DFT results

Compound  Symmetry  System  Functional  Result
SrMg2Ag  Cmcm, No. 63  -  DFT-r2SCAN  energy of formation -0.2 eV per atom
Sc4Bi3Te  Cmmm  -  r2SCAN+rVV10  net moment 0.0 μB per atom
PbAu2F8  I-4, No. 82  -  DFT-HSE06  calculated band gap 4.0 eV
Ba2Pd3In5  Ibam, No. 72  H_i  DFT-r2SCAN  binding energy of one added H atom 0.10 eV; volume that one added H atom takes up 2.5 Å³; change of the cell's net moment with one H atom added 0.00 μB
NiAs-type NbS  P63/mmc  (10-10) surface  DFT-r2SCAN  work function 4.1 eV
calcite-type indium borate  -  Zn_In  the study of a defect (r2SCAN, against HSE06's band edges, with one trapped carrier's self-interaction removed)  defect's formation energy in mid-gap, under the growth that favours it 0.86 eV
Ti2In2N  R-3m, No. 166  -  DFT-r2SCAN  bulk modulus 113 GPa
MgRu4Sn3  I4/mmm, No. 139  -  DFT-r2SCAN  density 10.22 g/cm³; energy above competing phases 10 meV/atom; cohesive energy 4.72 eV/atom; states at Fermi level 0.30 per eV per atom